{"formula": "tetragonal YCoSi", "sg": "No. 129", "xc": "SevenNet-l3i5 (machine-learned potential)", "bulk modulus [GPa]": 88}
{"formula": "tetragonal Ni6Ga4AlSn", "sg": "No. 139", "xc": "r2SCAN", "formation energy [eV/atom]": -0.3}